LAK with a full core hole on r2SCAN geometries predicts that an O atom (neighbours Ga at 1.83 Å (which has 4 O), Zn at 2.04 Å (4 O), Zn at 2.08 Å (4 O), Zn at 2.23 Å (5 O); 3.88 Å from the defect) at an O vacancy (charge +2; the missing O was bonded to 4 Zn; nearest metals Zn at 1.6 Å, Zn at 1.9 Å, Zn at 2.2 Å, Zn at 2.5 Å and Zn at 3.1 Å) in amorphous Ga-Zn mixed oxide with a molar Ga-to-Zn ratio of 1:5 (remark: such values missed their lab check; a learned potential made the glass; includes a lasting rearrangement of the glass) has a shift of the onset of the O K-edge absorption (relative to the same atom without the defect) of -0.59 eV and a shift of the centroid of the O K-edge absorption (relative to the same atom without the defect) of -0.12 eV.